{"compound": "GaAlSb2", "space_group": "P-4m2", "system": "K at an interstitial site, chemically ordered alloy", "method": "r2SCAN+rVV10 with HSE06 band edges + a hydrogenic model with r2SCAN's band mass", "remark": "a lower state may be missing; spin-orbit coupling matters here, and is left out", "(1+/0) donor level above the valence band [eV]": 1.08, "donor ionization energy (1+/0) [eV]": 0.01}
{"compound": "In_Se defect in a free-standing 1T-PtSe2 monolayer", "method": "dielectric-dependent range-separated hybrid r2SCAN", "remark": "such values missed their lab check", "(1+/0) donor level above the valence band [eV]": 0.69, "donor ionization energy (1+/0) [eV]": 1.78, "Fermi-level position of the +1/0 charge-state transition, with the vacuum level as zero [eV]": -5.75, "acceptor ionization energy (0/1−) [eV]": 1.60, "(0/1−) acceptor level below the conduction band [eV]": 0.87, "Fermi-level position of the 0/-1 charge-state transition, with the vacuum level as zero [eV]": -4.84}
{"compound": "Zn4SeS3", "space_group": "P-43m", "system": "C on the Se site, chemically ordered alloy", "method": "DD-RSH-CAM", "remark": "a charge may not be stable", "(4+/3+) transition level above the valence band [eV]": 0.29, "(4+/3+) transition level below the conduction band [eV]": 3.42}
{"compound": "antimony interstitial in amorphous SiBCN with 8% hydrogen", "system": "averaged over cells with only the lowest-energy site of each counted", "method": "DD-PBE0 on r2SCAN geometries", "remark": "not checked against measurements; the glass is a bond-switching model; the guest binds to a flaw of the glass in some cells; charge or spin leaves the guest in some cells; an electronic state is unsure", "(3+/1+) transition level above the valence band [eV]": 1.53, "acceptor ionization energy (0/1−) [eV]": 2.68}
{"compound": "α-quartz GeO2", "system": "Gd on the Ge site", "method": "DD-RSH-CAM", "remark": "the host's gap may be too wide; this method missed its lab check; 4f levels left out", "(2+/0) transition level above the valence band [eV]": 3.50, "(2+/0) transition level below the conduction band [eV]": 4.87, "acceptor ionization energy (0/1−) [eV]": 3.76, "(0/1−) acceptor level below the conduction band [eV]": 4.62}
{"compound": "MgAl2O4 spinel", "space_group": "Fd-3m", "system": "Gd on Al's site", "method": "DD-RSH-CAM", "remark": "a charge may not be stable; the host's gap may be too wide; 4f levels left out", "(1−/2−) double acceptor level above the valence band [eV]": 9.04, "(1−/2−) double acceptor level below the conduction band [eV]": 0.19}
{"compound": "wurtzite ZnO", "system": "Ag on the Zn site next to Li on the Zn site, most stable configuration of each charge state", "method": "HSE06", "remark": "not checked against measurements", "acceptor ionization energy (0/1−) [eV]": 0.70, "pressure coefficient of the (0/-1) charge transition level with respect to the valence band edge [meV/GPa]": -8, "pressure dependence of the (0/-1) level depth below EC, d(EC − ET)/dP [meV/GPa]": 24}
{"compound": "cubic BN", "system": "C on the B site next to C on the B site, most stable configuration of each charge state", "method": "r2SCAN", "remark": "the pair may not be bound; not checked against measurements", "(2+/1+) double donor level above the valence band [eV]": 3.24, "pressure coefficient of the (+2/+1) charge transition level with respect to the valence band edge [meV/GPa]": 11, "pressure dependence of the (+2/+1) level depth below EC, d(EC − ET)/dP [meV/GPa]": -8}
{"compound": "diamond-cubic Ge", "space_group": "Fd-3m", "system": "S on Ge's site next to a vacancy of Ge, in its lowest form at each charge", "method": "HSE06", "remark": "the spin is unsure", "acceptor ionization energy (0/1−) [eV]": 0.31, "pressure coefficient of the (0/-1) charge transition level with respect to the valence band edge [meV/GPa]": -9, "pressure dependence of the (0/-1) level depth below EC, d(EC − ET)/dP [meV/GPa]": 60}
{"compound": "zinc-blende GaP", "space_group": "F-43m", "system": "Tc on the Ga site, most stable configuration of each charge state", "method": "r2SCAN", "remark": "not checked against measurements", "(1+/0) donor level above the valence band [eV]": 0.07, "pressure coefficient of the (+1/0) charge transition level with respect to the valence band edge [meV/GPa]": -16, "pressure dependence of the (+1/0) level depth below EC, d(EC − ET)/dP [meV/GPa]": -3}
{"compound": "cubic ZnSe", "system": "Ge on the Zn site, most stable configuration of each charge state", "method": "r2SCAN", "remark": "not checked against measurements", "(2+/1+) double donor level above the valence band [eV]": 0.65, "pressure coefficient of the (+2/+1) charge transition level with respect to the valence band edge [meV/GPa]": 0, "pressure dependence of the (+2/+1) level depth below EC, d(EC − ET)/dP [meV/GPa]": 66}
{"compound": "interstitial Cl inside the layer in free-standing monolayer ZrNCl (β)", "method": "r2SCAN+rVV10", "remark": "the same atoms are lower as another defect; its charges may be different centres; such values missed their lab check", "acceptor ionization energy (0/1−) [eV]": 2.01, "(0/1−) acceptor level below the conduction band [eV]": 0.18, "Fermi-level position of the 0/-1 charge-state transition, with the vacuum level as zero [eV]": -4.93}
{"compound": "P_S in freestanding 1L MoS2 (2H phase, biaxial strain ε = +4%)", "method": "rev-vdW-DF2", "remark": "such values missed their lab check", "acceptor ionization energy (0/1−) [eV]": 0.45, "(0/1−) acceptor level below the conduction band [eV]": 0.45, "Fermi-level position of the 0/-1 charge-state transition, with the vacuum level as zero [eV]": -5.49}
{"compound": "wurtzite AlN", "system": "Sc on the Al site next to an Al-site vacancy, most stable configuration of each charge state", "method": "r2SCAN", "remark": "not checked against measurements", "(2−/3−) triple acceptor level above the valence band [eV]": 2.33, "pressure coefficient of the (-2/-3) charge transition level with respect to the valence band edge [meV/GPa]": 7, "pressure dependence of the (-2/-3) level depth below EC, d(EC − ET)/dP [meV/GPa]": 35}
{"compound": "zinc-blende GaAs", "space_group": "F-43m", "system": "vanadium on the Ga site, most stable configuration of each charge state", "method": "HSE06", "acceptor ionization energy (0/1−) [eV]": 1.20, "pressure coefficient of the (0/-1) charge transition level with respect to the valence band edge [meV/GPa]": 16, "pressure dependence of the (0/-1) level depth below EC, d(EC − ET)/dP [meV/GPa]": 101}
{"compound": "rhombohedral LaAlO3", "space_group": "R-3c", "system": "Ca on La's site next to Ca on La's site, in its lowest form at each charge", "method": "HSEsol", "remark": "one charge would lose its carrier to a band; not checked against measurements", "(1+/0) donor level above the valence band [eV]": -0.34}
{"compound": "PbZrO3", "space_group": "Pbam", "system": "vanadium (V, which isn't a vacancy) on Pb's site, on the 4h site with 8 O neighbours at a mean 2.73 Å", "method": "r2SCAN with HSE06 band edges", "remark": "less sure for a partly filled d or f shell; the host's gap is unsure; this method missed its lab check", "(0/2−) transition level above the valence band [eV]": 3.52, "(0/2−) transition level below the conduction band [eV]": 0.33}
{"compound": "InAl3As4", "space_group": "P-43m", "system": "Pb on the Al site, chemically ordered alloy", "method": "G0W0@r2SCAN + r2SCAN relaxation energies", "remark": "spin-orbit coupling matters here, and is left out; not converged with the cell's size; not checked against measurements", "(1+/0) donor level above the valence band [eV]": 1.48, "acceptor ionization energy (0/1−) [eV]": 1.87}
{"compound": "extra Pt atom in amorphous fluorosilicate glass (SiOF) with 7% F", "system": "averaged over cells with only the lowest-energy site of each counted", "method": "DD-PBE0 on r2SCAN geometries", "remark": "not checked against measurements; the glass is a bond-switching model", "(2+/1+) double donor level above the valence band [eV]": 3.53, "(1+/0) donor level above the valence band [eV]": 5.73, "acceptor ionization energy (0/1−) [eV]": 7.94}
{"compound": "zinc-blende CdTe", "space_group": "F-43m", "system": "Nb on Cd's site, net spin 1 μB at charge +2 and 2 μB at charge +1", "method": "r2SCAN", "remark": "one charge would lose its carrier to a band; this method missed its lab check", "(2+/1+) double donor level above the valence band [eV]": -0.01, "(2+/1+) double donor level below the conduction band [eV]": 1.18}
{"compound": "quartz (SiO2)", "space_group": "P3221", "system": "B on the Si site next to P on the Si site, total magnetic moment 0 μB for q = 0 and 1 μB for q = -1, metastable configuration at q = 0", "method": "r2SCAN", "remark": "one charge is never the lowest (negative U); this method missed its lab check", "acceptor ionization energy (0/1−) [eV]": 6.47, "(0/1−) acceptor level below the conduction band [eV]": 0.13}
{"compound": "bixbyite In2O3", "system": "N at an interstitial site, overall spin moment 1 μB when the defect charge is +2, 2 μB when it is +1", "method": "DD-r2SCAN", "(2+/1+) double donor level above the valence band [eV]": 2.38, "(2+/1+) double donor level below the conduction band [eV]": 1.14}
{"compound": "Al8SbAs7", "space_group": "F-43m", "system": "Ir on the Al site, ordered alloy, 16e site, 3 As + 1 Sb neighbours at a mean 2.49 Å", "method": "G0W0@r2SCAN + r2SCAN relaxation energies", "remark": "spin-orbit coupling matters here, and is left out; less sure for a partly filled d or f shell; a charge may not be stable; not converged with the cell's size; not checked against measurements", "(2+/1+) double donor level above the valence band [eV]": 0.31}
{"compound": "rutile SnO2", "space_group": "P42/mnm", "system": "Sn-site vacancy, overall spin moment 1 μB when the defect charge is -3, 0 μB when it is -4", "method": "HISS", "remark": "an unsure charge correction; this method missed its lab check", "(3−/4−) transition level above the valence band [eV]": 3.15, "(3−/4−) transition level below the conduction band [eV]": 0.90}
{"compound": "alpha-Al2O3", "space_group": "R-3c", "system": "Ca on the Al site next to Ge on the Al site, most stable configuration of each charge state", "method": "r2SCAN", "remark": "one charge would lose its carrier to a band; not checked against measurements", "(2+/1+) double donor level above the valence band [eV]": -0.21, "pressure coefficient of the (+2/+1) charge transition level with respect to the valence band edge [meV/GPa]": -9, "pressure dependence of the (+2/+1) level depth below EC, d(EC − ET)/dP [meV/GPa]": 58}
{"compound": "ferroelectric LiNbO3", "system": "Fe at an interstitial site", "method": "HSE06", "remark": "a lower state may be missing; a less sure level; may be too deep; less sure for a partly filled d or f shell; the host's gap is unsure; the guest may have taken a host atom's site; this method missed its lab check", "(1+/0) donor level above the valence band [eV]": 4.72, "donor ionization energy (1+/0) [eV]": 0.41}
{"compound": "clausthalite (PbSe)", "system": "La on the Pb site", "method": "HSE06 + a hydrogenic model with r2SCAN's band mass", "remark": "spin-orbit coupling matters here, and is left out; less sure for a partly filled d or f shell; this method missed its lab check", "(1+/0) donor level above the valence band [eV]": 0.72, "donor ionization energy (1+/0) [eV]": 0.00}
{"compound": "Cu2O", "space_group": "Pn-3m", "system": "Zn on Cu's site next to a vacancy of O, in its lowest form at each charge", "method": "DD-r2SCAN", "remark": "not checked against measurements", "(1+/0) donor level above the valence band [eV]": 1.23, "pressure coefficient of the (+1/0) charge transition level with respect to the valence band edge [meV/GPa]": 11, "pressure dependence of the (+1/0) level depth below EC, d(EC − ET)/dP [meV/GPa]": 10}
{"compound": "alpha-Ga2O3", "space_group": "R-3c", "system": "Ir on the Ga site", "observed": "Ga2O3 (C2/m): defect level below the conduction band 2.25 eV (single crystal, for Ir, deep donor, Ir3+/Ir4+, Ga(II) site, optical threshold, photoinduced IR absorption)", "method": "r2SCAN with HSE06 band edges", "remark": "spin-orbit coupling matters here, and is left out; less sure for a partly filled d or f shell; the host's gap may be too narrow", "(3+/2+) triple donor level above the valence band [eV]": 1.06, "(3+/2+) triple donor level below the conduction band [eV]": 3.58, "(2+/1+) double donor level above the valence band [eV]": 1.62, "(2+/1+) double donor level below the conduction band [eV]": 3.02, "(1+/0) donor level above the valence band [eV]": 2.52, "donor ionization energy (1+/0) [eV]": 2.11}
{"compound": "YAG (Y3Al5O12)", "system": "Fe at an interstitial site", "method": "r2SCAN with HSE06 band edges", "remark": "a lower state may be missing; less sure for a partly filled d or f shell; the host's gap may be too narrow", "(2+/1+) double donor level above the valence band [eV]": 4.21, "(2+/1+) double donor level below the conduction band [eV]": 2.04}
{"compound": "rhombohedral AlF3", "system": "Mo on the Al site", "method": "r2SCAN with HSE06 band edges", "remark": "less sure for a partly filled d or f shell; a charge may not be stable; the host's gap may be too narrow", "(1−/2−) double acceptor level above the valence band [eV]": 10.38, "(1−/2−) double acceptor level below the conduction band [eV]": 0.14}
{"compound": "rutile TiO2", "system": "Cu on the Ti site, overall spin moment 1 μB when the defect charge is -2, 0 μB when it is -3", "method": "HSE06", "remark": "depends on the cell's size", "(2−/3−) triple acceptor level above the valence band [eV]": 2.88, "(2−/3−) triple acceptor level below the conduction band [eV]": 0.54}